| Crystal | Symmetry | Case | Method | Remark | Result |
|---|---|---|---|---|---|
| tetragonal ZnAg2Ca3 | P4/mmm | (110) surface, slab thickness = 7.7 Å | r2SCAN | - | electronic DOS in a window of about ±0.2 eV centered on the Fermi energy 0.715 states/eV per atom |
| InZnY2 | - | (110) surface slab, ~8 Å thick | r2SCAN | doubtful | electronic DOS in a window of about ±0.2 eV centered on the Fermi energy 0.820 states/eV per atom |
| hexagonal InNi2Mg | P63/mmc | - | PBEsol | - | electronic DOS in a window of about ±0.2 eV centered on the Fermi energy 0.608 states/eV per atom; Voigt–Reuss–Hill shear modulus 47.70 GPa; aggregate Young's modulus Y (VRH) 125.7 GPa; elastic constant C11 181.3 GPa; elastic constant C12 78.28 GPa; elastic constant C13 64.88 GPa |
| cubic AlNiRh2 | Fm-3m | (110) surface, slab thickness = 8.3 Å | LDA | - | electronic DOS in a window of about ±0.2 eV centered on the Fermi energy 1.442 states/eV per atom; near-E_F spin polarization -16.87 %; max. atomic spin moment m_s 0.598 μB |
| triclinic ordered Zr0.5Ti0.5Si2 | P-1 | (010) surface, slab thickness = 15.1 Å | r2SCAN | - | electronic DOS in a window of about ±0.2 eV centered on the Fermi energy 0.348 states/eV per atom |
| tetragonal PtRhRu2 | P4mm | - | r²SCAN+rVV10 | - | electronic DOS in a window of about ±0.2 eV centered on the Fermi energy 1.067 states/eV per atom; ⟨v_F⟩ 4.975 10⁵ m/s |
| rhombohedral RhIr2Sc4 | R-3m | (0001) surface, slab thickness = 21.9 Å | r²SCAN+D3(BJ)-ATM+SOC | - | electronic DOS in a window of about ±0.2 eV centered on the Fermi energy 0.539 states/eV per atom |
| orthorhombic NiZr3 | Cmcm | (110) surface, slab thickness = 12.3 Å | LDA | - | electronic DOS in a window of about ±0.2 eV centered on the Fermi energy 1.040 states/eV per atom |
| monoclinic TiZrSiGe | Pm | (010) surface, slab thickness = 12.9 Å | vdW-DF3-opt2 | - | electronic DOS in a window of about ±0.2 eV centered on the Fermi energy 0.501 states/eV per atom |
| HfZrNb2Sn2 | I4mm | (100) surface, 6.0 Å film | SOGGA | - | electronic DOS in a window of about ±0.2 eV centered on the Fermi energy 1.334 states/eV per atom |
| In4Ti5 | - | (110) surface slab, approximately 7 Å thick, with Sn on the outermost In sites | PBEsol | - | electronic DOS in a window of about ±0.2 eV centered on the Fermi energy 1.194 states/eV per atom |
| monoclinic ordered CaGa1.5Al0.5 | Cm | (010) surface, slab thickness = 4.5 Å | r²SCAN+D3(BJ) | doubtful | electronic DOS in a window of about ±0.2 eV centered on the Fermi energy 0.788 states/eV per atom |
| hexagonal Cd3Gd | P63/mmc | - | HLE17 | - | electronic DOS in a window of about ±0.2 eV centered on the Fermi energy 1.882 states/eV per atom; near-E_F spin polarization -73.39 %; max. atomic spin moment m_s 6.574 μB |
| hexagonal AgGdSi | P-62m | (10-10) surface, slab thickness = 18.1 Å | HSEsol | - | electronic DOS in a window of about ±0.2 eV centered on the Fermi energy 0.132 states/eV per atom; near-E_F spin polarization 33.34 %; max. atomic spin moment m_s 7.104 μB |
| PdPtSb2 | P-3m1 | (10-10) surface, 10.7 Å film | LDA | doubtful | electronic DOS in a window of about ±0.2 eV centered on the Fermi energy 0.526 states/eV per atom |
| tetragonal Al5Ni4Ru | P4/mmm | (110) surface, slab thickness = 4.1 Å | PBEsol | - | electronic DOS in a window of about ±0.2 eV centered on the Fermi energy 0.657 states/eV per atom |
| Rh5Ta4 | - | (100) surface slab, thickness ≈ 8 Å, indexed as {110} in the underlying cubic cell | r2SCAN | - | electronic DOS in a window of about ±0.2 eV centered on the Fermi energy 0.812 states/eV per atom |
| tetragonal PdCo2Ti2 | P4/mbm | (100) surface, slab thickness = 10.1 Å | r2SCAN | - | electronic DOS in a window of about ±0.2 eV centered on the Fermi energy 0.955 states/eV per atom |
| MgAgAs-type SnAuTm | - | - | r2SCAN | - | electronic DOS in a window of about ±0.2 eV centered on the Fermi energy 2.956 states/eV per atom; ⟨v_F⟩ 0.682 10⁵ m/s; near-E_F spin polarization -91.15 %; max. atomic spin moment m_s 1.625 μB |
| Co2AlSi | P4/mmm | - | r²SCAN+SOC | - | electronic DOS in a window of about ±0.2 eV centered on the Fermi energy 0.428 states/eV per atom |
| tetragonal Ir4CaSi2 | P42/mnm | (001) surface, slab thickness = 5.7 Å | r2SCAN | - | electronic DOS in a window of about ±0.2 eV centered on the Fermi energy 0.766 states/eV per atom |
| orthorhombic In3Mg2Ca3 | Immm | (010) surface, slab thickness = 9.8 Å | HSE12s | - | electronic DOS in a window of about ±0.2 eV centered on the Fermi energy 0.421 states/eV per atom |
| La2InGa | Fm-3m | (110) surface, 16.2 Å film | HSE06 | - | electronic DOS in a window of about ±0.2 eV centered on the Fermi energy 0.443 states/eV per atom |
| tetragonal AlZn2MgCa | I-4m2 | - | MVS | - | electronic DOS in a window of about ±0.2 eV centered on the Fermi energy 0.450 states/eV per atom |
| tetragonal RhMo4V5 | P4/mmm | (101) surface, slab thickness = 11.9 Å | HSE06 | - | electronic DOS in a window of about ±0.2 eV centered on the Fermi energy 0.652 states/eV per atom |
| orthorhombic Pt3Fe2 | Fdd2 | (010) surface, slab thickness = 9.7 Å | BLYP | doubtful: the cells may differ in a second way, such as a distortion that only some of them made, so their differences needn't come from the stated change | electronic DOS in a window of about ±0.2 eV centered on the Fermi energy 0.938 states/eV per atom; near-E_F spin polarization -48.99 %; max. atomic spin moment m_s 3.209 μB |
| trigonal Pb2Ti6O | P-3m1 | - | vdW-DF2 | - | electronic DOS in a window of about ±0.2 eV centered on the Fermi energy 1.039 states/eV per atom |
| Hf2FeIn | P4/mmm | (110) surface, 10.7 Å film | PBEsol | - | electronic DOS in a window of about ±0.2 eV centered on the Fermi energy 0.771 states/eV per atom |
| cubic titanium trialuminide | - | (111) surface, slab thickness = 11.4 Å | r²SCAN+rVV10 | - | electronic DOS in a window of about ±0.2 eV centered on the Fermi energy 0.343 states/eV per atom |
| tetragonal RhFeTa4 | P4/mcc | (101) surface, slab thickness = 3.9 Å | HSE06 | - | electronic DOS in a window of about ±0.2 eV centered on the Fermi energy 0.568 states/eV per atom |
| tetragonal ZnPdLaGe2 | I-4m2 | (100) surface, slab thickness = 8.4 Å | MS-PBEl | - | electronic DOS in a window of about ±0.2 eV centered on the Fermi energy 0.464 states/eV per atom |
| orthorhombic Ir2Ti | Cmmm | - | SCAN+rVV10 | - | electronic DOS in a window of about ±0.2 eV centered on the Fermi energy 0.550 states/eV per atom |